r²SCAN gives La2GeRuO8 (C2) a formation energy per atom of -2.4 eV/atom. r²SCAN+rVV10 predicts that cubic Ag$_{3}$VTe$_{4}$ (P$\bar{4}$3m) has a formation energy per atom of -0.1 eV/atom.